calcium cerium bismuth oxide (CaCeBi2O6) in P-1, triclinic was studied in DFT-r2SCAN, where its signed distance to the hull of all other phases (positive above) equals 69 meV per atom. Within VASP (PBEsol with hybrid band edges), Li-doped CuI (10^15.1 cm⁻³) grown at 300 °C with an anion share of 1 is found to have a log₁₀ of the valence-band hole concentration in cm⁻³ of 19.34, a common logarithm of the compensating charge per cubic centimetre of 17.39, a solid solubility as log10(atoms/cm³) of 21.36 and a supersaturation of the dopant of -0.712 eV. LiBaH3 in Pm-3m was studied in r2SCAN+rVV10, where its volume equals 12.6 Å³/atom. Within DFT-r2SCAN, potassium lanthanum tetrafluoride in P4/mmm, tetragonal is found to have a volume of 17.1 Å³/atom. the negatively charged NV center in cubic SiC with Sn, Ge and Ge at the cap sites and strain components of +1.6%, +0.4% and 0% was studied in our DFT code (PBE, 216 sites), where its zero-field splitting D equals 802.3 MHz and its rhombic zero-field splitting parameter E equals 95.4 MHz. Within DFT-PBEsol, a Ga3InP4 film of thickness 0.97 µm and doping density 1 × 10^16 cm^-3 is found to have a formation enthalpy from the binaries of 21.0 meV per atom. rubidium lithium yttrium chloride (Rb2LiYCl6) in I4/m, tetragonal was studied in DFT-HSE06, where its calculated band gap E_g equals 6.46 eV. YbGa5 in I4/mmm was studied in r2SCAN+rVV10, where its volume equals 19.0 Å³/atom.